Within LC-ωPBE-D3(BJ)/SMD//B3LYP-D4, the aqueous oxidation of the Ge-Ge bond of GeF3-GeH3 (a cluster model of germanium) by peracetic acid (3 further explicit waters, etchant at 1 mol/L, multistep oxidation) (remark: this method missed its lab check; the change with temperature is unreliable; B3LYP-D4 and ωB97M-V disagree, so the saddle may be misplaced; ωB97M-V's barriers for Ge and SiGe are far above those from measured etch rates) is found to have a common logarithm of the transition-state theory (TST) rate per bond per second in 1 molar etchant at 80 °C of -5.4. the Si–N bond-breaking reaction of Si(OH)₃-NHSiH₃ (a cluster representing silicon nitride) with F⁻ and NH₄⁺ in water (3 further explicit waters, etchant at 1 mol/L, its parts already together, associative path) was studied in LC-ωPBE-D3(BJ)/SMD//B3LYP-D4 (remark: this method missed its lab check; the change with temperature is unreliable; ωB97M-V's Si-N barriers are far below those from measured etch rates), where its per-bond log10 TST rate (rate in s⁻¹) for 1 M preassociated etchant at T = 80 °C equals 4.8. Within PBE0-D3(BJ)/SMD//B3LYP-D4, Ga–O bond cleavage in the Ga silicate cluster model [Ga(OH)₃-OSi(OH)₃]⁻ by HF₂⁻ in aqueous solution (3 further explicit waters, etchant at 1 mol/L, a path on which the metal first binds the new group) (remark: this method missed its lab check; the change with temperature is unreliable; continuum solvation is poor at so high a charge; the metal has fewer neighbors than in many solids, so may react far more easily than its film; the metal may hold too few waters; ωB97M-V's barriers on metals are below measured ones; forms with a further bridge, which can be much lower, were left out) is found to have a common logarithm of the transition-state theory (TST) rate per bond per second in 1 molar etchant at 80 °C of 5.9. Within LC-ωPBE-D3(BJ)/SMD//B3LYP-D4, the aqueous cleavage of the Ge-O bond of GeH(GeH3)2-OH (a cluster model of germanium) by F⁻ (3 further explicit waters, etchant at 1 mol/L, associative path) (remark: this method missed its lab check; the change with temperature is unreliable; rough, as its top isn't a saddle) is found to have a common logarithm of the transition-state theory (TST) rate per bond per second in 1 molar etchant at 80 °C of -1.9. the aqueous cleavage of the Hf-O bond of Hf(OH)3-OY(OH)2(H2O) (a cluster model of doped or mixed HfO2) by OH⁻ (3 further explicit waters, etchant at 1 mol/L, hydrolysis) was studied in PBE0-D3(BJ)/SMD//B3LYP-D4 (remark: this method missed its lab check; the change with temperature is unreliable; the metal has fewer neighbors than in many solids, so may react far more easily than its film; the metal may hold too few waters; ωB97M-V's barriers on metals are below measured ones; forms with a further bridge, which can be much lower, were left out), where its common logarithm of the transition-state theory (TST) rate per bond per second in 1 molar etchant at 80 °C equals 4.3. Within LC-ωPBE-D3(BJ)/SMD//B3LYP-D4, the cleavage of the Ge–O bond by aqueous HF₂⁻ in the GeCl₂(OH)-OGeH₃ cluster model of GeO₂ (3 further explicit waters, etchant at 1 mol/L, associative path) (remark: this method missed its lab check; the change with temperature is unreliable) is found to have a common logarithm of the transition-state theory (TST) rate per bond per second in 1 molar etchant at 80 °C of 5.2. Within LC-ωPBE-D3(BJ)/SMD//B3LYP-D4, the Sn(OH)₃-NHSn(OH)₃ + HF reaction in water (Sn–N cleavage, cluster model of an oxidized Sn nitride surface) (3 further explicit waters, etchant at 1 mol/L, a path on which the metal first binds the new group) (remark: this method missed its lab check; the change with temperature is unreliable; the metal has fewer neighbors than in many solids, so may react far more easily than its film; the metal may hold too few waters; ωB97M-V's barriers on metals are below measured ones; forms with a further bridge, which can be much lower, were left out) is found to have a common logarithm of the transition-state theory (TST) rate per bond per second in 1 molar etchant at 80 °C of 4.3. Within PBE0-D3(BJ)/SMD//B3LYP-D4, the aqueous oxidation of the Si-Si bond of Si(OH)3-SiH3 (a cluster model of silicon) by HO2⁻ (1 further explicit water, etchant at 1 mol/L, multistep oxidation) (remark: this method missed its lab check; the change with temperature is unreliable; with so few waters the separated reactants lie too high, so the etchant seems too reactive) is found to have a common logarithm of the transition-state theory (TST) rate per bond per second in 1 molar etchant at 80 °C of 9.2. Within DLPNO-CCSD(T)/CBS//B3LYP-D4 plus ωB97M-V/SMD solvation, Al–O bond cleavage by HCl in the aluminum silicate cluster model Al(OH)₂(H₂O)-OSi(OH)₃ in aqueous solution (3 further explicit waters, etchant at 1 mol/L, its parts already together, a path on which the metal first binds the new group) (remark: this method missed its lab check; the change with temperature is unreliable; the metal has fewer neighbors than in many solids, so may react far more easily than its film; the metal may hold too few waters; ωB97M-V's barriers on metals are below measured ones; forms with a further bridge, which can be much lower, were left out) is found to have a per-bond log10 TST rate (rate in s⁻¹) for 1 M preassociated etchant at T = 80 °C of 5.4. Within LC-ωPBE-D3(BJ)/SMD//B3LYP-D4, the aqueous cleavage of the Si-N bond of Si(OH)3-NH2 (a cluster model of silicon nitride) by OH⁻ (no further explicit waters, etchant at 1 mol/L, associative path) (remark: this method missed its lab check; the change with temperature is unreliable; with so few waters the separated reactants lie too high, so the etchant seems too reactive; ωB97M-V's Si-N barriers are far below those from measured etch rates) is found to have a common logarithm of the transition-state theory (TST) rate per bond per second in 1 molar etchant at 80 °C of -0.4. Within ωB97M-V/C-PCM//B3LYP-D4, H₃PO₄-assisted water attack on Si(SiH₃)₃–Cl (molecular model of halogen-etched silicon) with Si–Cl bond rupture in aqueous solution (3 further explicit waters, etchant at 1 mol/L, associative path) (remark: this method missed its lab check; the change with temperature is unreliable) is found to have a common logarithm of the transition-state theory (TST) rate per bond per second in 1 molar etchant at 80 °C of 5.0 and a common logarithm of the transition-state theory (TST) rate per bond per second in 1 molar etchant at 160 °C of 4.5. Within ωB97M-V/C-PCM//B3LYP-D4, the aqueous cleavage of the Ti-N bond of Ti(NH2)3-NHTi(NH2)3 (a cluster model of a nitrogen-rich nitride of Ti) by water (3 further explicit waters, in pure water, hydrolysis) (remark: this method missed its lab check; the change with temperature is unreliable; the metal has fewer neighbors than in many solids, so may react far more easily than its film; the metal may hold too few waters; ωB97M-V's barriers on metals are below measured ones; forms with a further bridge, which can be much lower, were left out) is found to have a log₁₀(k_TST/s⁻¹) per bond (pure H₂O, 80 °C) of 7.6 and a log₁₀(k_TST/s⁻¹) per bond (pure H₂O, 160 °C) of 8.5. Within ωB97M-V/C-PCM//B3LYP-D4, the aqueous cleavage of the Hf-O bond of Hf(OH)3-OTi(OH)3 (a cluster model of doped or mixed HfO2) by acid hydrolysis with H3O⁺ (3 further explicit waters, etchant at 1 mol/L, hydrolysis) (remark: this method missed its lab check; the change with temperature is unreliable; the metal has fewer neighbors than in many solids, so may react far more easily than its film; the metal may hold too few waters; ωB97M-V's barriers on metals are below measured ones; forms with a further bridge, which can be much lower, were left out) is found to have a common logarithm of the transition-state theory (TST) rate per bond per second in 1 molar etchant at 80 °C of -2.4 and a common logarithm of the transition-state theory (TST) rate per bond per second in 1 molar etchant at 160 °C of 0.2. the aqueous cleavage of the Si-O bond of Si(OCH3)2(CH2CH2CH3)-OCH3 by acid hydrolysis with H3O⁺ (3 further explicit waters, etchant at 1 mol/L, associative path) was studied in ωB97M-V/C-PCM//B3LYP-D4 (remark: this method missed its lab check; the change with temperature is unreliable; probably too high, as the hydronium must stay beside the bond), where its common logarithm of the transition-state theory (TST) rate per bond per second in 1 molar etchant at 80 °C equals -1.0 and its common logarithm of the transition-state theory (TST) rate per bond per second in 1 molar etchant at 160 °C equals -0.2. Within r2SCAN-D4/SMD//B3LYP-D4, the aqueous cleavage of the Si-O bond of Si(C2H5)(OH)2-OSiH3 (a cluster model of a low-k film or a silane's monolayer) by HF with H3O⁺ (3 further explicit waters, etchant at 1 mol/L, its parts already together, associative path) (remark: this method missed its lab check; the change with temperature is unreliable) is found to have a per-bond log10 TST rate (rate in s⁻¹) for 1 M preassociated etchant at T = 80 °C of 2.3. Within DLPNO-CCSD(T)/CBS//B3LYP-D4 plus ωB97M-V/SMD solvation, Si–Si scission by aqueous HF/H₃O⁺ in Si(SiH₃)F₂-SiH₃ (Si cluster model) (3 further explicit waters, etchant at 1 mol/L, its parts already together, associative path) (remark: this method missed its lab check; the change with temperature is unreliable) is found to have a per-bond log10 TST rate (rate in s⁻¹) for 1 M preassociated etchant at T = 80 °C of -6.3. aqueous-phase scission of the silicon–germanium bond in SiH₂(OH)-Ge(GeH₃)₃ (a molecular model for SiGe) by the F⁻ ion (3 further explicit waters, etchant at 1 mol/L, associative path) was studied in ωB97M-V/C-PCM//B3LYP-D4 (remark: this method missed its lab check; the change with temperature is unreliable; ωB97M-V's barriers for Ge and SiGe are far above those from measured etch rates), where its common logarithm of the transition-state theory (TST) rate per bond per second in 1 molar etchant at 80 °C equals 5.7. Within r2SCAN-D4/SMD//B3LYP-D4, Si–O bond hydrolysis of the low-k SiCOH model cluster Si(CH₃)(OH)₂-OSi(OH)₃ in liquid water (3 further explicit waters, in pure water, associative path) (remark: this method missed its lab check; the change with temperature is unreliable) is found to have a log₁₀(k_TST/s⁻¹) per bond (pure H₂O, 80 °C) of -2.0 and a log₁₀(k_TST/s⁻¹) per bond (pure H₂O, 160 °C) of -1.2. Within r2SCAN-D4/SMD//B3LYP-D4, cleavage of the Si–C bond in Si(OH)₃-CH₃, a molecular model of low-k organosilicate glass, by the NH₂O⁻ ion in water (3 further explicit waters, etchant at 1 mol/L, associative path) (remark: this method missed its lab check; the change with temperature is unreliable; B3LYP-D4 and ωB97M-V disagree, so the saddle may be misplaced) is found to have a common logarithm of the transition-state theory (TST) rate per bond per second in 1 molar etchant at 80 °C of -7.5. the aqueous cleavage of the Zr-N bond of ZrF3-NHZr(OH)3 (a cluster model of the oxidised surface of a nitride of Zr) by H2O2 (keeping its O-O bond) (3 further explicit waters, etchant at 1 mol/L, a path on which the metal first binds the new group) was studied in r2SCAN-D4/SMD//B3LYP-D4 (remark: this method missed its lab check; the change with temperature is unreliable; the metal has fewer neighbors than in many solids, so may react far more easily than its film; the metal may hold too few waters; ωB97M-V's barriers on metals are below measured ones; forms with a further bridge, which can be much lower, were left out), where its common logarithm of the transition-state theory (TST) rate per bond per second in 1 molar etchant at 80 °C equals 6.1. Within DLPNO-CCSD(T)/CBS//B3LYP-D4 plus ωB97M-V/SMD solvation, the scission of the Si-N bond of Si(NHSiH₃)₂(OH)-NHSiH₃ (a Si3N4 model cluster) by HF₂⁻ in aqueous solution (3 further explicit waters, etchant at 1 mol/L, associative path) (remark: this method missed its lab check; the change with temperature is unreliable; ωB97M-V's Si-N barriers are far below those from measured etch rates) is found to have a common logarithm of the transition-state theory (TST) rate per bond per second in 1 molar etchant at 80 °C of 2.2. Ti–O bond cleavage in Ti(OH)₃-OTi(OH)₃ (a cluster model of TiO₂) by HF in aqueous solution (3 further explicit waters, etchant at 1 mol/L, a path on which the metal first binds the new group) was studied in ωB97M-V/C-PCM//B3LYP-D4 (remark: this method missed its lab check; the change with temperature is unreliable; the metal has fewer neighbors than in many solids, so may react far more easily than its film; the metal may hold too few waters; ωB97M-V's barriers on metals are below measured ones; forms with a further bridge, which can be much lower, were left out), where its common logarithm of the transition-state theory (TST) rate per bond per second in 1 molar etchant at 80 °C equals 3.9. aqueous Si-Cl scission on post-halogen-etch Si (Si(SiH₃)₃-Cl cluster) with F⁻ as the attacking species (1 further explicit water, etchant at 1 mol/L, associative path) was studied in PBE0-D3(BJ)/SMD//B3LYP-D4 (remark: this method missed its lab check; the change with temperature is unreliable; rough, as its top isn't a saddle; with so few waters the separated reactants lie too high, so the etchant seems too reactive), where its common logarithm of the transition-state theory (TST) rate per bond per second in 1 molar etchant at 80 °C equals 7.1. the aqueous oxidation of the Si-H bond of SiH(SiH3)2-H (a cluster model of silicon) by HO2⁻ (1 further explicit water, etchant at 1 mol/L, multistep oxidation) was studied in DLPNO-CCSD(T)/CBS//B3LYP-D4 plus ωB97M-V/SMD solvation (remark: this method missed its lab check; the change with temperature is unreliable; with so few waters the separated reactants lie too high, so the etchant seems too reactive), where its common logarithm of the transition-state theory (TST) rate per bond per second in 1 molar etchant at 80 °C equals 2.9. Within ωB97M-V/C-PCM//B3LYP-D4, the aqueous GeH₃-H + HF₂⁻ reaction (Ge-H bond broken) (3 further explicit waters, etchant at 1 mol/L, direct path with no adduct) (remark: this method missed its lab check; the change with temperature is unreliable; ωB97M-V's barriers for Ge and SiGe are far above those from measured etch rates) is found to have a common logarithm of the transition-state theory (TST) rate per bond per second in 1 molar etchant at 80 °C of -7.9. Within r2SCAN-D4/SMD//B3LYP-D4, the Si–H oxidation reaction between Si(OH)₃-H and H₂O₂ in water (3 further explicit waters, etchant at 1 mol/L, multistep oxidation) (remark: this method missed its lab check; the change with temperature is unreliable) is found to have a common logarithm of the transition-state theory (TST) rate per bond per second in 1 molar etchant at 80 °C of 1.5. Within PBE0-D3(BJ)/SMD//B3LYP-D4, Ge-Si bond oxidation in SiGe (modeled as a GeH₃-SiH₃ cluster) by peracetic acid (PAA) in aqueous solution (3 further explicit waters, etchant at 1 mol/L, one-step oxidation) (remark: this method missed its lab check; the change with temperature is unreliable; ωB97M-V's barriers for Ge and SiGe are far above those from measured etch rates) is found to have a common logarithm of the transition-state theory (TST) rate per bond per second in 1 molar etchant at 80 °C of -3.3. the reaction of SiF₃-N(SiH₃)₂ (SiN cluster model) with liquid water to break the Si-N bond (3 further explicit waters, in pure water, associative path) was studied in LC-ωPBE-D3(BJ)/SMD//B3LYP-D4 (remark: this method missed its lab check; the change with temperature is unreliable; ωB97M-V's Si-N barriers are far below those from measured etch rates), where its log₁₀(k_TST/s⁻¹) per bond (pure H₂O, 80 °C) equals 7.0 and its log₁₀(k_TST/s⁻¹) per bond (pure H₂O, 160 °C) equals 6.8. Within DLPNO-CCSD(T)/CBS//B3LYP-D4 plus ωB97M-V/SMD solvation, acid hydrolysis of the Si–C bond in the low-k organosilicate cluster model Si(OSiH₃)₃-CH₃ by aqueous H₃O⁺ (3 further explicit waters, etchant at 1 mol/L, direct path with no adduct) (remark: this method missed its lab check; the change with temperature is unreliable; probably too high, as the hydronium must stay beside the bond) is found to have a common logarithm of the transition-state theory (TST) rate per bond per second in 1 molar etchant at 80 °C of -19.8 and a common logarithm of the transition-state theory (TST) rate per bond per second in 1 molar etchant at 160 °C of -15.5. the aqueous cleavage of the Si-N bond of Si(OSi(OH)3)(OH)2-NHSiH3 (a cluster model of nitride with silica on it) by HF2⁻ (3 further explicit waters, etchant at 1 mol/L, associative path) was studied in ωB97M-V/C-PCM//B3LYP-D4 (remark: this method missed its lab check; the change with temperature is unreliable; ωB97M-V's Si-N barriers are far below those from measured etch rates), where its common logarithm of the transition-state theory (TST) rate per bond per second in 1 molar etchant at 80 °C equals 3.9. Within PBE0-D3(BJ)/SMD//B3LYP-D4, the aqueous cleavage of the B-O bond of [B(OH)3-OSiH3]⁻ (a cluster model of borosilicate glass) by HF with H3O⁺ (3 further explicit waters, etchant at 1 mol/L, its parts already together, dissociative path) (remark: this method missed its lab check; the change with temperature is unreliable) is found to have a per-bond log10 TST rate (rate in s⁻¹) for 1 M preassociated etchant at T = 80 °C of 7.2. nucleophilic cleavage of the Ge–O bond in Ge(OH)₃-OH by aqueous F⁻ (3 further explicit waters, etchant at 1 mol/L, associative path) was studied in DLPNO-CCSD(T)/CBS//B3LYP-D4 plus ωB97M-V/SMD solvation (remark: this method missed its lab check; the change with temperature is unreliable), where its common logarithm of the transition-state theory (TST) rate per bond per second in 1 molar etchant at 80 °C equals -1.4.